Simulation summary

1. Bi2Sb2Se3Te3 [Pm], sheet, 1 layer: HSEsol (remark: doubtful) conduction band minimum below the vacuum level 4.79 eV
2. neighborite (NaMgF₃), (100)-oriented surface, slab thickness = 11.0 Å: PBE0@PBE conduction band minimum below the vacuum level 1.46 eV
3. ordered Sn₀.₅Si₀.₅O₂ [C222₁], (110)-oriented surface, slab thickness = 15.3 Å: RPBE conduction band minimum below the vacuum level 5.35 eV
4. Sb₂S₃ [Pnma], ultrathin sheet, 1-layer slab: DFT-LDA conduction band minimum below the vacuum level 4.56 eV
5. CdSe, (110) film, about 8 Å thick, with S for the outermost Se: PBE+SOC conduction band minimum below the vacuum level 4.54 eV
6. rock-salt LiCl [Fm-3m], (001) surface, 7.7 Å film: DFT (PBE) conduction band minimum below the vacuum level 1.29 eV
7. Sc₅InN₆ [C2/m], (100)-oriented surface, slab thickness = 14.3 Å: TPSS conduction band minimum below the vacuum level 3.05 eV
8. ordered In₀.₅Ga₀.₅Te, neutral vacancy on the Te sublattice (V(Te)) (next to 3 Ga) in a sheet, 36 atoms per supercell: DFT (PBEsol) conduction band minimum below the vacuum level 4.73 eV
9. high-temperature clinoenstatite (MgSiO3) [C2/c], (001) surface, 9.9 Å film: PBEsol+D3(BJ) conduction band minimum below the vacuum level 3.36 eV
10. rutile TiO₂ [P4₂/mnm], (100)-oriented surface, slab thickness = 11.5 Å: DFT (PBEsol) conduction band minimum below the vacuum level 5.57 eV; vs measured: TiO2 (rutile, P42/mnm): electron affinity = 3.9 eV (approximate)
11. wurtzite InP [P63mc], (10-10) surface, 14.6 Å film: revPBE conduction band minimum below the vacuum level 4.15 eV; vs measured: InP (F-43m): electron affinity = 4.35 eV
12. tetragonal rutile SnO₂, (100)-oriented surface, slab thickness = 9.5 Å: HSE06@PBE conduction band minimum below the vacuum level 6.32 eV; vs measured: SnO2 (P42/mnm): electron affinity = 4.45 eV